Task: estimate the r2SCAN result for NbPd5As (space group P4/mmm).
Answer: wavelength at the reflectance minimum 420 nm and R_min at the reflectivity dip 54 %

Task: estimate the r2SCAN result for Ta8Nb2Al (space group P-1).
Answer: (ρλ)_max (worst transport axis) 12.9 ×10⁻¹⁶ Ω m²

Task: estimate the r2SCAN+rVV10 result for HfZr2S6 (space group C2/m).
Answer: conduction-band mass along the layers 0.54 m₀, m_e* (DOS) 1.8 m₀, electron effective density of states (Nc) at 300 K 6.1e+19 per cm³, gap to the next-higher conduction band 0.19 eV, hole mass 0.81 m₀ and intralayer hole effective mass 2.7 m₀

Q: What does r2SCAN give for Zr4AlSnN2 (space group P-6m2)?
A: The average Bader charge of Zr is 1.47 e, the average Bader charge of Al is -0.96 e, the average Bader charge of Sn is -1.01 e and the average Bader charge of N is -1.95 e.

Q: What does r2SCAN+U give for orthorhombic bismuth manganite?
A: The EFG V_zz (Bi) is -12.4 ×10²¹ V/m², the EFG asymmetry parameter η at the Bi site is 0.34, the Bi quadrupolar coupling constant C_Q (absolute value) is 126 MHz, the highest pure quadrupole resonance frequency of bismuth is 20.8 MHz, the EFG V_zz (Mn) is -1.29 ×10²¹ V/m² and the EFG asymmetry parameter η at the Mn site is 0.73.

Task: estimate the r2SCAN+rVV10 result for C9H15NO8 (space group P21).
Answer: E_f -0.58 eV atom⁻¹

Task: estimate the r2SCAN result for AcScZn2Al2 (space group P-3m1).
Answer: ε_2 at 3 eV excluding the intraband (Drude) term 15 and ε_2 at 5 eV excluding the intraband (Drude) term 7.7

Q: What does r2SCAN give for Nb4C3 (space group R3m)?
A: The absorptive part ε_2 of the interband dielectric function averaged from 800 to 2500 nm is 46.

Task: estimate the r2SCAN result for KTb(SeO4)2 (space group P-3).
Answer: conduction-band effective mass 0.61 m₀

Q: What does r2SCAN give for the 193Ir Mössbauer resonance in Sc2FeIr9 (space group P4/mmm)?
A: The ⟨δ⟩ relative to Ir metal is 0.58 mm/s.

Task: estimate the r2SCAN+rVV10 result for RbRhUSe3 (space group Cmcm).
Answer: net magnetization 0.00 μB/atom

Q: What does r2SCAN give for HfZrGa2 (space group I41md)?
A: The atomic volume is 18.8 Å³ per atom.

Task: estimate the HSE06 result for mullite-type Bi2Fe2Ga2O9.
Answer: theoretical energy band gap 3.16 eV

Task: estimate the r2SCAN result for LiNb2O5 (space group Cmcm).
Answer: spectral extent of optical hyperbolicity 0.77 eV and absorptive part ε_2 of the interband dielectric function averaged from 800 to 2500 nm 9.3

Q: What does r2SCAN give for CaPd9Sn2 (space group P4/mmm)?
A: The 11 component of the elastic stiffness tensor in Voigt notation is 173 GPa, the 12 component of the elastic stiffness tensor in Voigt notation is 123 GPa, the 13 component of the elastic stiffness tensor in Voigt notation is 125 GPa, the 33 component of the elastic stiffness tensor in Voigt notation is 174 GPa, the 44 component of the elastic stiffness tensor in Voigt notation is 67.8 GPa and the 66 component of the elastic stiffness tensor in Voigt notation is 62.2 GPa.

Q: What does r2SCAN+rVV10 give for C2H2Cs2N10 (space group P212121)?
A: The energy separation between the two highest valence bands is 0.00 eV.

Task: estimate the r2SCAN+rVV10 result for Ba2BiInSe5 (space group Cmc21).
Answer: Ba 5p orbital occupancy per atom 6.0, mean energy of the filled barium 5p states measured from the valence band edge -12.33 eV, Bi 6s orbital occupancy per atom 2.0, mean energy of the filled bismuth 6s states measured from the valence band edge -9.90 eV, Bi 6p orbital occupancy per atom 2.3 and In 5s orbital occupancy per atom 1.0

Q: What does r2SCAN give for Y7Ru2Se2 (space group Imm2)?
A: The Y–Ru nearest-neighbor distance is 2.79 Å and the Y–Se nearest-neighbor distance is 2.98 Å.

Q: What does r2SCAN give for EuFe2Al8 (space group Pbam)?
A: The E_f is -0.32 eV atom⁻¹.

Q: What does r2SCAN give for Sc4Cu3Au (space group Pmmm)?
A: The partial DOS of Sc 3d states at E_F per eV and Sc atom is 0.80, the partial DOS of Cu 3d states at E_F per eV and Cu atom is 0.11 and the partial DOS of Au 5d states at E_F per eV and Au atom is 0.078.

Q: What does r2SCAN give for CaCu5-type YbCu5?
A: The unscreened plasma energy of the conduction electrons is 5.60 eV, the lowest principal unscreened plasma frequency is 4.71 eV, the ħω of the lowest plasmon is 7.76 eV, the negative of the ratio of the real to the imaginary part of the permittivity at 633 nm is 1.1, the α_s (opaque sample) is 26 % and the daylight transmittance of a 10 nm film is 38 %.

Q: What does r2SCAN give for Sr8Au2Sn (space group C2/m)?
A: The EFG V_zz (Sn) is 9.95 ×10²¹ V/m² and the EFG asymmetry parameter η at the Sn site is 0.79.

Task: estimate the r2SCAN result for Sr2CuO2Se (space group P4/mmm).
Answer: B/G 1.80, speed of sound (longitudinal) 5.06 km s⁻¹, sound velocity v_T (shear mode) 2.86 km s⁻¹, average sound speed v_avg 3.18 km s⁻¹, Debye characteristic temperature 363 K and minimum phonon thermal conductivity 0.88 W/m·K

Q: What does r2SCAN shifted to the HSE06 gap give for K2LiAgF6 (space group Fm-3m)?
A: The zero-frequency electronic refractive index is 1.67, the electronic contribution to the dielectric constant is 2.80, the real part of the complex refractive index at 589 nm is 1.75, the Abbe number is 7.9, the direct optical absorption onset E_onset at 1 μm⁻¹ is 2.86 eV and the theoretical onset energy in excess of the band gap E_g is 0.18 eV.